{"compound": "yttrium indium oxide (Y3InO6)", "space_group": "No. 148", "method": "r2SCAN", "shear modulus [GPa]": 62, "Young modulus [GPa]": 163}
{"compound": "Cd2Sn2As3N", "space_group": "C2", "method": "r2SCAN", "shear modulus [GPa]": 28, "Young modulus [GPa]": 73}
{"compound": "SrMgGe", "space_group": "P4/nmm", "method": "r2SCAN", "shear modulus [GPa]": 33.6, "Young modulus [GPa]": 80.3}
{"compound": "KBiF4", "space_group": "P4/mmm", "method": "r2SCAN", "shear modulus [GPa]": 30, "Young modulus [GPa]": 77}
{"compound": "Rh-Ir compound Rh7Ir2", "space_group": "No. 162", "method": "r2SCAN", "shear modulus [GPa]": 181, "Young modulus [GPa]": 452}
{"compound": "MoSi", "space_group": "P213", "method": "r2SCAN", "shear modulus [GPa]": 128, "Young modulus [GPa]": 322}
{"compound": "aluminum arsenide (AlAs)", "experiment": "shear modulus = 42.4 GPa, Young's modulus = 116 GPa", "method": "r2SCAN+rVV10", "shear modulus [GPa]": 45, "Young modulus [GPa]": 112}
{"compound": "vanadium germanide (VGe)", "space_group": "No. 198", "method": "r2SCAN", "shear modulus [GPa]": 79, "Young modulus [GPa]": 204}
{"compound": "La-Rh-Au compound La4Rh2Au", "space_group": "No. 122", "method": "r2SCAN", "shear modulus [GPa]": 12, "Young modulus [GPa]": 33}
{"compound": "Ni2N", "space_group": "P4/mmm", "method": "r2SCAN", "shear modulus [GPa]": 85, "Young modulus [GPa]": 229}
{"compound": "La-Pt-Al compound LaPt2Al5", "space_group": "No. 71", "method": "r2SCAN", "shear modulus [GPa]": 60, "Young modulus [GPa]": 152}
{"compound": "calcium squarate (CaC4O4)", "space_group": "No. 141", "method": "r2SCAN+rVV10", "shear modulus [GPa]": 19, "Young modulus [GPa]": 52}